DFT results

Compound & System & Theory & Remark & c-axis longitudinal speed of sound under open-circuit conditions [km/s] \\
\hline
wurtzite ZnO with Mn on 8.33% of the cation sites & stress-free, one quasi-random Zn44Mn4O48 cell & HSE06 & not checked against measurements & 6.42 \\
wurtzite GaN with Mg on 25% of the cation sites and Ti on 25% of the cation sites & stress-free, one quasi-random Ga24Mg12Ti12N48 cell & HSE06 & not checked against measurements & 7.55 \\
wurtzite GaN with Be on 8.33% of the cation sites and O on 8.33% of the anion sites & stress-free, one quasi-random Ga44Be4N44O4 cell & r²SCAN+rVV10 & not checked against measurements & 8.22 \\
wurtzite AlN with In on 8.33% of the cation sites & (0001) film at -2% biaxial strain, one quasi-random Al44In4N48 cell & r2SCAN & not checked against measurements & 10.71 \\
scandium-doped wurtzite AlN (50% of cation sites) & (0001) film at -3% biaxial strain, one quasi-random Al24Sc24N48 cell & r²SCAN+rVV10 & not checked against measurements & 8.26 \\
wurtzite GaN with 8.33% Be and 8.33% Si on the cation sublattice & stress-free, one quasi-random Ga40Be4Si4N48 cell & PBEsol & not checked against measurements & 8.19 \\
gadolinium-doped wurtzite Al$_{0.83}$Sc$_{0.17}$N (4.17% of cation sites) & stress-free, one quasi-random Al38Sc8Gd2N48 cell & HSE06 & - & 9.24 \\
wurtzite Al$_{0.67}$Sc$_{0.33}$N with 8.33% Zn and 8.33% Si on the cation sublattice & stress-free, one quasi-random Al24Sc16Si4Zn4N48 cell & r²SCAN+rVV10 & - & 8.45 \\
wurtzite AlN with Ca on 12.5% of the cation sites and Ge on 12.5% of the cation sites & stress-free, one quasi-random Al36Ca6Ge6N48 cell & PBEsol & - & 9.34 \\
wurtzite AlN with 25% Mg and 25% Ti on the cation sublattice & stress-free, one quasi-random Al24Mg12Ti12N48 cell & HSE06 & - & 8.67 \\
wurtzite AlN with 8.33% Mg and 8.33% Zr on the cation sublattice & (0001) film at +2% biaxial strain, one quasi-random Al40Mg4Zr4N48 cell & r²SCAN+rVV10 & not checked against measurements & 9.41 \\
indium-doped wurtzite AlN (16.7% of cation sites) & stress-free, one quasi-random Al40In8N48 cell & PBEsol & - & 9.32 \\